With DFT-r2SCAN, we obtain for the point defect Zn_Mg in Mg2Pd5Y (#139) (sublattice concentration 1/8) an a of 4.191 angstrom, a lattice parameter c of 14.87 angstrom, a mean dopant–neighbour distance over the 12 closest atoms of 2.755 angstrom and a relative change in volume per atom of -0.714 %.